We ran LDA on MgPd2Zn (space group P4/mmm) (P4/mmm order with 67% unlike pairs) (remark: doubtful: the k-mesh, or the interpolation on it, may be too coarse) and found that its density of states within about 0.4 eV of the Fermi energy is 0.277 states/eV per atom.

We ran AM05 on Ti12Cu3Ni (space group #139) (under uniaxial strain of +2% in the [110] direction) and found that its density of states within about 0.4 eV of the Fermi energy is 1.122 states/eV per atom.

When NiSn4 (space group #152) is calculated with optB86b-vdW, the density of states within about 0.4 eV of the Fermi energy is 0.453 states/eV per atom.

When ZnHg3P8 (space group #12) is calculated with rev-vdW-DF2, the density of states within about 0.4 eV of the Fermi energy is 0.186 states/eV per atom.

We ran AM05 on HfZrTi2As2 (space group #65) and found that its density of states within about 0.4 eV of the Fermi energy is 0.591 states/eV per atom.

We ran r²SCAN on Ga3Al3N4P2 (space group #156) (under uniaxial strain of -1.5% in the [11-20] direction) and found that its density of states within about 0.4 eV of the Fermi energy is 0.046 states/eV per atom, its E_strain is 2.089 meV atom⁻¹ and its uniaxial stress (tension positive) is -3.330 GPa.

We ran r²SCAN on TaV2Rh3Ni6 (space group #12) ((100) in-plane biaxial strain of +3%) and found that its density of states within about 0.4 eV of the Fermi energy is 0.919 states/eV per atom and its mean in-plane stress σ∥ (positive = tensile) is 12.54 GPa.

When Rh5Pt (space group #123) is calculated with HSE, the density of states within about 0.4 eV of the Fermi energy is 0.964 states/eV per atom.

When Cr3C2 (space group Pnma) is calculated with rev-vdW-DF2, the density of states within about 0.4 eV of the Fermi energy is 0.711 states/eV per atom.

We ran r²SCAN on HfTiGa4Al6 (space group I-42m) and found that its density of states within about 0.4 eV of the Fermi energy is 0.382 states/eV per atom.

We ran MGGAC on Cr3WB4 (space group #7) and found that its density of states within about 0.4 eV of the Fermi energy is 0.530 states/eV per atom.

When Nb5WC3N3 (space group #156) ((10-10) in-plane biaxial strain of -2.25%) is calculated with BEEF-vdW, the density of states within about 0.4 eV of the Fermi energy is 0.376 states/eV per atom.

When TaNb5C3S6 (space group #8) is calculated with HSE06+D3(BJ), the density of states within about 0.4 eV of the Fermi energy is 0.213 states/eV per atom.

We ran r²SCAN+rVV10 on WReS4 (space group #164) and found that its density of states within about 0.4 eV of the Fermi energy is 0.478 states/eV per atom.

We ran GGA-PBEsol on MgBeMn4Se6 (space group #156) and found that its density of states within about 0.4 eV of the Fermi energy is 0.328 states/eV per atom, its spin polarisation in the vicinity of the Fermi level is -49.30 % and its highest spin moment of any atom is 4.151 μB.

We ran rSCAN on InGa5P2Sb4 (space group #156) (in the InGa5P2As4 lattice) and found that its density of states within about 0.4 eV of the Fermi energy is 0.087 states/eV per atom.

When MnFe2Al4 (space group #166) (20 GPa) is calculated with AM05 (remark: doubtful), the density of states within about 0.4 eV of the Fermi energy is 0.854 states/eV per atom, the spin polarisation in the vicinity of the Fermi level is -5.35 % and the highest spin moment of any atom is 2.493 μB.

We ran optB88-vdW on Ca2Cu6P5 (space group #139) ((001) biaxial strain, ε∥ = -2.4%, ε⊥ = 0) and found that its density of states within about 0.4 eV of the Fermi energy is 0.196 states/eV per atom.

We ran rVV10 on IrCo3Ni (space group #44) ((010) in-plane biaxial strain of +1%) and found that its density of states within about 0.4 eV of the Fermi energy is 1.393 states/eV per atom, its highest spin moment of any atom is 1.715 μB, its E_strain is 2.180 meV atom⁻¹ and its mean in-plane stress σ∥ (positive = tensile) is 2.812 GPa.

We ran GGA-PBEsol on MoSb2 (space group Pnnm) (on the lattice of CrSb2) and found that its density of states within about 0.4 eV of the Fermi energy is 0.780 states/eV per atom.

When Ba6Bi3N2 (space group #139) (under uniaxial strain of +1% in the [110] direction) is calculated with HISS (remark: doubtful: it relaxed to a cell whose proportions differ from the given one's by over 8%), the density of states within about 0.4 eV of the Fermi energy is 0.470 states/eV per atom, the E_strain is 0.466 meV atom⁻¹ and the uniaxial stress (tension positive) is 0.454 GPa.

When PtTe2 (space group #62) is calculated with rev-vdW-DF2, the density of states within about 0.4 eV of the Fermi energy is 0.418 states/eV per atom and the relative energy (octahedral 1T polymorph taken as zero) is 55.71 meV atom⁻¹.

We ran HSE06+D3(BJ) on HgVS2 (space group #26) (spin polarisation off) and found that its density of states within about 0.4 eV of the Fermi energy is 0.484 states/eV per atom.

We ran LDA on Hf4Se7Te (space group #156) ((0001) biaxial strain, ε∥ = -4.5%, ε⊥ = 0) and found that its density of states within about 0.4 eV of the Fermi energy is 0.199 states/eV per atom.

We ran GGA-PBEsol on Ga5Sb3S (space group P63/mcm) and found that its density of states within about 0.4 eV of the Fermi energy is 0.447 states/eV per atom.

We ran revTPSS on AgAu5Sn4Sb4 (space group #2) and found that its density of states within about 0.4 eV of the Fermi energy is 0.411 states/eV per atom.

We ran rev-vdW-DF2 on Mo2VPtSe8 (space group #10) (2 GPa) (remark: doubtful: the average over energy may be far from the value at the Fermi level itself, and can even change the other way) and found that its density of states within about 0.4 eV of the Fermi energy is 0.690 states/eV per atom.

When Sn5ZnSe3Te3 (space group #156) (in the Cd5ZnSe3Te3 lattice) is calculated with GGA-PBEsol, the density of states within about 0.4 eV of the Fermi energy is 0.371 states/eV per atom.

When Mg3CdPbO6 (space group #160) (in the Mg3CdSnO6 lattice) is calculated with GGA-PBEsol, the density of states within about 0.4 eV of the Fermi energy is 0.426 states/eV per atom.

When La8As2Te4SeS (space group #12) is calculated with BEEF-vdW, the density of states within about 0.4 eV of the Fermi energy is 0.631 states/eV per atom.

We ran r²SCAN on güggenite (MgCu2O3) (+3% shear, axes [100] and [001]) and found that its density of states within about 0.4 eV of the Fermi energy is 0.351 states/eV per atom, its E_strain is 1.805 meV atom⁻¹ and its stress in shear is 1.927 GPa.

We ran PBEsol+SOC on CrZn12 (space group #204) (remark: not the ground state) and found that its density of states within about 0.4 eV of the Fermi energy is 0.418 states/eV per atom, its highest spin moment of any atom is 2.668 μB and its max. abs. orbital moment on a single atom is 0.031 μB.